DFT results

Compound & Theory & Remark & Result \\
\hline
In deposited on GaP (110) & DFT (r2SCAN) & - & interfacial energy γ 0.41 J/m² \\
NbCo₂Ga deposited on β-Ga₂O₃ (100) & DFT (r2SCAN) & - & interfacial energy γ 1.70 J/m² \\
Cmc21 SrBi2Ta2O9(100) on F-43m AlP(100) & r2SCAN+rVV10 with HSE06 band edges & - & valence band lineup (SrBi₂Ta₂O₉ measured from AlP) -1.97 eV; conduction band lineup (SrBi₂Ta₂O₉ measured from AlP) -0.50 eV \\
tetragonal HfSiS (001)/rhombohedral CdCN₂ (01-12) stack & r2SCAN+rVV10 & this method failed a lab check: work of separation & work of separation W_sep 0.67 J/m² \\
hexagonal PtSb (10-10)/orthorhombic perovskite NaMgF₃ (010) stack & r2SCAN+rVV10 & - & minimum atom–atom distance between film and substrate 3.01 Å; dipole potential step across the interface 0.29 eV \\
Ti (0001)–single-layer SnSe₂ interface & r2SCAN+rVV10 & the sheet didn't stay whole & unrelaxed work of separation W_sep 6.878 J/m²; interfacial separation d_int 1.85 Å; contact work function 4.651 eV; E_vac(with sheet) − E_vac(without sheet) 1.088 eV \\
pyroxene-type BiGaO₃ (001)/rhombohedral Ga₂O₃ (01-12) stack & r2SCAN+rVV10 & - & work of separation W_sep 1.51 J/m²; minimum atom–atom distance between film and substrate 1.83 Å; dipole potential step across the interface 1.55 eV \\
rhombohedral BaNiF₆ (10-10)/tetragonal HfO₂ (001) stack & r2SCAN+rVV10 & - & work of separation W_sep 1.19 J/m²; minimum atom–atom distance between film and substrate 1.82 Å; dipole potential step across the interface -0.63 eV \\
a-Al₂O₃ with a crystalline Pd₃Ti overlayer & r2SCAN with HSE06 band edges & a learned potential made the glass; doubtful & hole barrier height 4.101 eV \\
cubic Ag₂O (110)/cubic Si (110) stack & r2SCAN+rVV10 with HSE06 band edges & - & valence band lineup (Ag₂O measured from Si) -0.58 eV; conduction band lineup (Ag₂O measured from Si) -0.66 eV \\
Ta(110) on KBr(001) (rock salt structure) & r2SCAN+rVV10 with HSE06 band edges & - & electron barrier height 1.77 eV \\
ZrSi on Si(001), with segregated Sb & DFT (r2SCAN) & - & interfacial energy γ 1.59 J/m² \\